Simulation summary

Q: What does r2SCAN+D3(BJ) give for a (11-20)-oriented surface of RhAl3 [P63/mmc] (8.5 Å film)?
A: The surface energy per unit area is 1.62 J/m^2.

Task: estimate the DFT (PBEsol) result for iridium substituting for platinum (site 2 of 2) in D024 TiPt3 [P63/mmc] (1 in 24).
Answer: a-axis length 5.515 Å, lattice parameter c 8.980 Å, mean dopant-site bond length (CN = 12) 2.741 Å and per-atom volume change ΔV/V0 -0.253 %

Task: estimate the PET-OMat-S (machine-learned potential) result for BaMoWO6 [P312].
Answer: largest normal-mode wavenumber at the simulation cell's Brillouin-zone center 726.5 cm-1

Task: estimate the TASK result for a (110)-oriented surface of TiNiAg [I4mm] (13.4 Å film).
Answer: electronic density of states near the Fermi level (within about 0.2 eV) 0.503 states/eV per atom

Task: estimate the DFT (PBEsol) result for a (10-10)-oriented surface of Fe2Co2PtNi [P-3m1] (3.5 Å film).
Answer: mean nearest-neighbor separation 2.275 Å, slab thickness between the outermost nuclei 2.178 Å and shortest interatomic contact 2.173 Å

Q: What does DFT (r2SCAN) give for Mg3Zn3SeO5 [R32]?
A: The conduction-band effective mass is 0.22 m0.

Q: What does DFT (r2SCAN) give for Cs2AuSb [Cmcm]?
A: The a-axis length is 11.73 Å, the b-axis lattice constant is 7.990 Å and the lattice parameter c is 7.285 Å.

Q: What does DFT (PBEsol) give for a (110)-oriented surface of ZrPdIn2 [Cmcm] (8.1 Å film)?
A: The electronic density of states near the Fermi level (within about 0.2 eV) is 0.569 states/eV per atom.

Task: estimate the DFT-LDA result for In6Se5S [P3m1].
Answer: calculated largest spacing between adjacent energy levels near the Fermi level 0.221 eV and calculated ε(lowest unoccupied) − ε(highest occupied) 0.221 eV

Task: estimate the hybrid DFT (HSE06) result for the (0001) surface of Co2GaGe2 [P-3m1] (9.4 Å film).
Answer: calculated bandgap energy 0.00 eV

Q: What does hybrid DFT (HSE06) give for F substituting for O (site 1 of 4) in HfVSi2O7 [C2] (1 in 21)?
A: The calculated largest spacing between adjacent energy levels near the Fermi level is 2.485 eV, the calculated ε(lowest unoccupied) − ε(highest occupied) is 0.095 eV, the total spin magnetic moment of the cell is 8 μ_B and the maximum spin magnetic moment on a single atom is 2.669 μ_B.

Q: What does DFT-LDA give for Yb3Ag2HgGe3 [Amm2]?
A: The volume per atom is 19.5 Å^3/atom.

Q: What does hybrid DFT (HSE06) give for phosphorus substituting for tellurium (site 3 of 3) in a sheet of ScSb5Se6Te3 (1 in 9)?
A: The calculated largest spacing between adjacent energy levels near the Fermi level is 1.256 eV and the calculated ε(lowest unoccupied) − ε(highest occupied) is 0.000 eV.

Q: What does HISS give for a (110)-oriented surface of Pd5Sn2 [Ibam] (11.5 Å film)?
A: The calculated bandgap energy is 0.00 eV.

Task: estimate the HSE06+SOC result for Cu2BiInSe4 [I-42m] (remark: doubtful: the step to a band edge, which was taken from another method's bands, may not hold here).
Answer: calculated largest spacing between adjacent energy levels near the Fermi level 1.220 eV and calculated ε(lowest unoccupied) − ε(highest occupied) 1.220 eV

Task: estimate the SG4 result for a neutral Cd vacancy (site 4 of 5) in Cd5Zn2STe6 [P1] (28-atom cell, from the pure elements) (remark: doubtful: it includes the strain energy of another functional's geometry).
Answer: formation enthalpy 2.53 eV

Task: estimate the DFT (PBEsol) result for a (010)-oriented surface of MgNi5 [Cmmm] (10.7 Å film).
Answer: calculated bandgap energy 0.00 eV

Q: What does DFT (r2SCAN) give for a neutral Se-on-Ca antisite in CaLa3Se4 [Pm-3m] (32-atom cell)?
A: The electronic density of states near the Fermi level (within about 0.4 eV) is 0.352 states/eV per atom.

Task: estimate the TASK result for a (001)-oriented surface of β-ZnMoO4 (4.9 Å film).
Answer: VBM depth below vacuum 8.14 eV

Q: What does r2SCAN+D3(BJ)-ATM give for a (11-20)-oriented surface of La2LuScO6 [P-6m2] (3.8 Å film)?
A: The VBM depth below vacuum is 5.15 eV.

Q: What does DFT (PBEsol) give for Mg3Y4Bi [R-3m]?
A: The C33 is 109.3 GPa, the C44 is 20.68 GPa, the Poisson's ratio from the Hill-averaged bulk and shear moduli is 0.294, the isotropic aggregate VP is 3.994 km s⁻¹, the shear sound speed (polycrystalline) is 2.156 km s⁻¹ and the elastic-constant Debye temperature TD is 240.3 K.

Task: estimate the r2SCAN+SOC result for a (10-11)-oriented surface of Sc4HfAl2 [R-3m] (8.2 Å film) (remark: doubtful: it includes the strain energy of another functional's geometry).
Answer: surface energy per unit area 1.57 J/m^2

Task: estimate the PET-OMat-S (machine-learned potential) result for LaAuZn2Ge [I4mm].
Answer: volume per atom 20.6 Å^3/atom

Task: estimate the DFT (PBEsol) result for NaB6C [Amm2].
Answer: formation enthalpy -0.06 eV per atom

Task: estimate the DFT (r2SCAN) result for barium substituting for calcium in SrCaInN [Cmcm] (1 in 8).
Answer: substitution energy 1.04 eV

Task: estimate the DFT (PBEsol) result for a (010)-oriented surface of MnP-type NiGe (5.1 Å film).
Answer: surface energy per unit area 1.67 J/m^2

Task: estimate the DFT (r2SCAN) result for AgCu4 [P4/nmm] (remark: doubtful: it relaxed to a cell whose proportions differ from the given one's by over 8%).
Answer: volume per atom 12.6 Å^3/atom

Q: What does hybrid DFT (HSE06) give for a (100)-oriented surface of LaRhGa [P4/nmm] (10.7 Å film) (remark: doubtful: it includes the strain energy of another functional's geometry)?
A: The surface energy per unit area is 1.06 J/m^2.

Task: estimate the rVV10 result for a sheet of AuI [C2/m] (1 layer).
Answer: mean nearest-neighbor separation 2.687 Å, thickness t measured between outermost atomic centres 4.477 Å, a-axis length 5.946 Å and b-axis lattice constant 6.296 Å

Q: What does DSH give for Hf substituting for Sc in ScSi2TaO8 [I-4] (1 in 4) (remark: doubtful: the k-mesh, or the interpolation on it, may be too coarse)?
A: The calculated largest spacing between adjacent energy levels near the Fermi level is 5.110 eV.

Q: What does DFT (r2SCAN) give for a neutral tantalum vacancy defect in Ti2TaSn [P42/mmc] (32-atom cell, from the pure elements)?
A: The formation enthalpy is 1.33 eV.

Q: What does PET-MAD-S 1.6+D3(BJ) (machine-learned potential) give for Sb6S4Te5 [C2/m]?
A: The volume per atom is 29.0 Å^3/atom.